Simulation summary

PBE+D3(BJ) run on GaO3Sc (P3m1), sheet, 2 monolayers (remark: doubtful) finished: work function = 4.3 eV